Computed values

compound, case, functional, remark, result
pristine Co(0001), "O atom (in CH2O; bonded to C, and to 3 Co of the surface) of the adsorbed product of the step OMe* → H2C=O* + H* (earlier: OMe is adsorbed alone), coverage 1.19 × 10¹⁴ cm⁻²", RPBE ΔSCF on r²SCAN+rVV10 geometries, the product may have lower forms, "core-level O 1s binding energy (from the Fermi level, calibrated to one measured line) 531.35 eV"
"HfO2(001) (monoclinic, aminated, 3.8 bridging NH2 + 3.8 bridging OH per nm²)", "O atom (bonded to H and C, and to Hf of the surface; accepting an H bond from N, donating an H bond to O) of intact adsorbed EtOH, coverage 0.95 × 10¹⁴ cm⁻²", HSE06 ΔSCF on r²SCAN+rVV10 geometries, "its lab check passed, but had no case like this; the surface is metastable, as it has a lower form", "core-level O 1s binding energy (from the vacuum level of the adsorbate-free surface, calibrated to one measured line) 537.95 eV; core-level O 1s binding-energy shift (relative to the substrate's own line) 3.26 eV"
TiN(001)–amorphous SiO2–TiN(001) junction with O added at an areal density of 1.7 nm⁻², O atom (bonded to 2 Si at 1.61 to 1.66 Å with an angle of 138°; 2.4 Å from the defect's centre; 3.7 Å into the amorphous SiO2 from the electrode's outer plane) at an O vacancy (1.9 Å into the amorphous SiO2 from the electrode's outer plane) in a stack, PBEsol ΔSCF on r²SCAN geometries, atoms' shifts narrowly missed their lab check; one small model of the interface; the oxide's binding energies are probably too high, "core-level O 1s binding energy (from the Fermi level, calibrated to one measured line) 531.69 eV"
"orthorhombic Hf0.5Zr0.5O2 thin film between (111)-oriented TiN electrodes, with 5.6 additional oxygen atoms per square nanometer", "O atom (bonded to 1 Si at 1.65 Å, 1 Zr at 2.11 Å and 1 Hf at 2.12 Å; bonded to the added Si; 3.8 Å into the orthorhombic Hf0.5Zr0.5O2 from the electrode's outer plane that the polarization points away from) at Si on Zr's site (3.2 Å into the orthorhombic Hf0.5Zr0.5O2 from the electrode's outer plane that the polarization points away from) in a stack", r²SCAN ΔSCF, atoms' shifts narrowly missed their lab check; one small model of the interface; the oxide has a head-to-head domain wall; the oxide's binding energies are probably too high, "core-level O 1s binding energy (from the Fermi level, calibrated to one measured line) 532.24 eV"